{"formula": "perovskite CaTiO3 with 1 Al for Ti and 1 interstitial H in 8 formula units", "case": "lowest arrangement found, stress-free, space group P1, pseudocubic axes a ≤ b ≤ c", "xc": "PBEsol on r2SCAN+rVV10 geometries", "remark": "not checked against measurements", "mean Born effective charge Z*_aa of Ca [e]": 2.46, "mean Ca BEC along b [e]": 2.44, "mean Ca Born charge Z* parallel to the c axis [e]": 2.44, "mean Born effective charge Z*_aa of Ti [e]": 6.52, "mean Ti BEC along b [e]": 6.62, "mean Ti Born charge Z* parallel to the c axis [e]": 6.52}